Computed values

Task: estimate the r²SCAN result for Zr2CSi (space group Pmmn) (at 3 GPa).
Answer: mean density of states in a window of roughly ±0.2 eV centred on E_F 0.224 states/eV per atom

Task: estimate the PBEsol result for Ag2CuSn (space group Pmm2) (+1% uniaxial strain along [001]).
Answer: mean density of states in a window of roughly ±0.2 eV centred on E_F 0.273 states/eV per atom, ΔE vs. the undeformed cell 0.363 meV per atom and uniaxial stress σ (positive in tension) 0.605 GPa

Q: What does WC give for Ti (space group Im-3m)?
A: The mean density of states in a window of roughly ±0.2 eV centred on E_F is 2.158 states/eV per atom and the Fermi velocity averaged over the Fermi surface is 3.108 10⁵ m/s.

Q: What does PBEsol give for CdCo3O4 (space group Pm-3m) (remark: not the ground state)?
A: The mean density of states in a window of roughly ±0.2 eV centred on E_F is 1.590 states/eV per atom, the spin polarisation near the Fermi level is -87.81 % and the maximum spin magnetic moment on a single atom is 2.579 μ_B.